We ran G0W0@ωB97X-D3(BJ)//ωB97X-D3(BJ) on gaseous Ir(C5Me5)(CO) (name: carbonyl(pentamethylcyclopentadienyl)iridium) (remark: not checked against measurements; a ground state's spin is unsure) and found that its binding energy of occupied level 19 (counted from the highest, with levels of like energy grouped) is 14.6 eV, its binding energy of occupied level 20 (counted from the highest, with levels of like energy grouped) is 14.9 eV, its binding energy of occupied level 21 (counted from the highest, with levels of like energy grouped) is 14.9 eV, its binding energy of occupied level 22 (counted from the highest, with levels of like energy grouped) is 15.6 eV, its binding energy of occupied level 23 (counted from the highest, with levels of like energy grouped) is 15.9 eV and its binding energy of occupied level 24 (counted from the highest, with levels of like energy grouped) is 17.2 eV. When gaseous Co(CO) (name: carbonylcobalt) is calculated with binary-encounter-Bethe (BEB) theory on G0W0 levels//ωB97X-D3(BJ) (remark: not checked against measurements; spin-contaminated), the total electron-impact ionization cross section at 50 eV is 7.16 Å², the total electron-impact ionization cross section at 70 eV is 7.84 Å², the total electron-impact ionization cross section at 100 eV is 8.08 Å², the total electron-impact ionization cross section at 200 eV is 7.26 Å², the total electron-impact ionization cross section at 500 eV is 4.86 Å² and the total electron-impact ionization cross section at 1000 eV is 3.13 Å². We ran r2SCAN+rVV10 on the reaction Al(NH2)2* + F* + NH3(g) → Al(NH2)3* + HF(g) at the added Al atom (originally bonded to 5 F) on AlF₃/α-AlF₃(011̄2) with one AlF₃ unit added (1.92 nm² cell) (remark: not checked against measurements) and found that its reaction energy of the ligand's uptake is 0.65 eV. When the reaction Ge-Se + HF → Ge-F + H-Se of one molecule with one Ge-Se bond in amorphous-phase GeSe₂ (at one 2.37 Å bond picked as typical, with the attacked Ge bonded to 4 Se, and the leaving Se to 2 Ge at an angle of 98° to the bond) is calculated with transition-state theory on r2SCAN+rVV10 (remark: not checked against measurements; a learned potential made the glass; may be several orders of magnitude too high; the highest of 2 saddles; no tunnelling or back reaction), the log10 of the rate constant in s⁻¹ (once the molecule is beside the bond, 25 °C) is -9.8 and the log10 of the rate per bond in s⁻¹ (in equilibrium with the gas at 1 bar, 25 °C) is -9.9. When the reaction 1/2 S2(g) → S(surface) on initially bare NiSi(010), in the setting Pnma, whose b is the shortest axis, after adsorbing 7.1 S per nm² (1.13 nm² cell) is calculated with r2SCAN+rVV10 (remark: not checked against measurements; a rebuilt layer, which a real surface needn't reach; the starting surface has a lower form), the mean reaction energy (from zero up to this coverage) is -2.51 eV and the mean reaction energy (from 3.5 per nm² up to this coverage) is -2.18 eV. We ran PBEsol on HSE06 geometries on a complex of titanium at the hafnium position and the nitrogen interstitial in monoclinic HfO₂ (P2₁/c, No. 14) (charge 0, spin 1/2, about C1 symmetry, nucleus: O with 1 Ti at 2.04 Å and 2 Hf at 2.04 Å, 2.61 Å from the atom with the most spin) (remark: this charge is never the stable one) and found that its isotropic ¹⁷O hyperfine coupling a is -6.30 MHz, its axial ¹⁷O hyperfine coupling b (A∥ = a + 2b) is -4.67 MHz and its net spin on the atom (in its Voronoi cell) is 0.029 electrons. We ran LAK on r2SCAN geometries on an O atom (neighbours Ga at 1.84 Å (which has 4 O), Zn at 1.91 Å (4 O), Zn at 1.97 Å (5 O), In at 2.63 Å (4 O); H at 2.05 Å; 2.05 Å from the defect) at an O vacancy with one H 3.1 Å away (charge -1; as H on metal; the missing O was bonded to 1 In, 2 Ga and 1 Zn; the metals nearest to the vacant site are Zn at 1.6 Å, In at 2.0 Å, Ga at 2.3 Å, In at 3.2 Å and Ga at 3.4 Å) in low-density a-InGaZnO₄ (ρ = 5.24 g/cm³) (remark: such values missed their lab check; a learned potential made the glass; it may ionize in a larger cell; metals trap two of the electrons, and in HSE06 such forms are almost never as stable as charge +1; the sign means little, as η is near 1) and found that its quadrupole coupling C_Q of ¹⁷O is 2.84 MHz and its field-gradient asymmetry η is 0.95. When a surface Cu atom (bonded to 9 Cu, and to Cl and Mo of the adsorbate; 0.2 Å above the adsorbate-free surface's top heavy atom; one of 2 alike) beside the adsorbed product of the step MoCl4* → MoCl3* + Cl* (earlier: MoCl5 dissociates at its bond to Cl) on adsorbate-free Cu(111) (coverage 1.14 per nm²) is calculated with PBEsol ΔSCF on r2SCAN+rVV10 geometries (remark: its lab check passed, but had no case like this; the product may have lower forms), the core-level Cu 2p3/2 binding energy (from the Fermi level, calibrated to one measured line) is 932.58 eV and the core-level Cu 2p3/2 binding-energy shift (relative to the substrate's own line) is -0.23 eV.